Calculated properties

transition-state theory on RPBE with r2SCAN+rVV10's prefactor gives a single Bi adatom at a B step (with a triangular microfacet) of Cu(111) (remark: the same calculation in r2SCAN+rVV10 missed its lab check on barriers; the prefactor is assumed, and may be tenfold off; only a scale, as the barrier is under 3 kT) a rate per path of descending the step by exchange (25 °C) of 1.6e+11 s⁻¹, a rate per path of descending the step by exchange (100 °C) of 2.3e+11 s⁻¹, a rate per path of descending the step by exchange (250 °C) of 3.6e+11 s⁻¹ and a rate per path of descending the step by exchange (400 °C) of 4.5e+11 s⁻¹.
transition-state theory on PBEsol with r2SCAN+rVV10's prefactor predicts that a single Sn adatom at a close-packed step of Au(100) (remark: the same calculation in r2SCAN+rVV10 missed its lab check on barriers; the prefactor is assumed, and may be tenfold off) has a rate per path of descending the step by exchange (25 °C) of 14 s⁻¹, a rate per path of descending the step by exchange (100 °C) of 2500 s⁻¹, a rate per path of descending the step by exchange (250 °C) of 920000 s⁻¹ and a rate per path of descending the step by exchange (400 °C) of 2.4e+07 s⁻¹.
transition-state theory on r2SCAN+rVV10 with PBEsol's prefactor predicts that the isolated Bi adatom on Rh(111) at an A step (square microfacet) (remark: this method missed its lab check on barriers; the slab's magnetism may be an artefact; the prefactor is assumed, and may be tenfold off) has a rate per path of descending the step by exchange (25 °C) of 0.36 s⁻¹, a rate per path of descending the step by exchange (100 °C) of 120 s⁻¹, a rate per path of descending the step by exchange (250 °C) of 91000 s⁻¹ and a rate per path of descending the step by exchange (400 °C) of 3.6e+06 s⁻¹.